Calculated properties

DFT (PBEsol) run on Pt2Ge in P63/mmc, hexagonal, at 15 GPa finished: lattice constant a = 4.226 Å, lattice constant c = 5.507 Å, density = 18.04 g/cm³, mean distance to the nearest neighbour = 2.545 Å
DFT (PBEsol) run on Mg2CrMoO8 in Amm2, orthorhombic, -2.25% [100] uniaxial strain finished: lattice constant a = 6.219 Å, lattice constant b = 5.643 Å, lattice constant c = 8.490 Å, density = 3.618 g/cm³, mean distance to the nearest neighbour = 1.754 Å, shortest distance from O to its first shell of neighbours = 1.615 Å
DFT (PBE) run on In2SeS, sheet, +2.4% uniaxial strain along a shortest lattice vector finished: lattice constant a = 4.084 Å, lattice constant b = 20.56 Å, mean distance to the nearest neighbour = 2.593 Å, height between the outermost atoms = 5.469 Å, shortest distance from Se to its first shell of neighbours = 2.661 Å, longest distance from Se to its first shell of neighbours = 2.679 Å
DFT (PBE) run on SnGe2Se3 in P-3m1, trigonal, +0.5% equibiaxial strain in (0001) finished: lattice constant a = 4.114 Å, lattice constant c = 10.02 Å, density = 5.662 g/cm³, mean distance to the nearest neighbour = 2.882 Å, shortest distance from Sn to its first shell of neighbours = 2.999 Å, longest distance from Sn to its first shell of neighbours = 2.999 Å